Task: estimate the LAK on r2SCAN geometries result for an O atom (bonded to 2 Ga and 1 Zn; 3.28 Å from the defect) at interstitial H (charge -1; as a hydroxyl; nearest metals Ga at 2.4 Å, Ga at 2.6 Å, Ga at 2.9 Å, Zn at 3.0 Å and Ga at 3.1 Å) in a-GaZnO (Ga:Zn = 2:1) (remark: such values missed their lab check; a learned potential made the glass; metals trap two of the electrons).
Answer: quadrupole coupling C_Q of ¹⁷O 5.49 MHz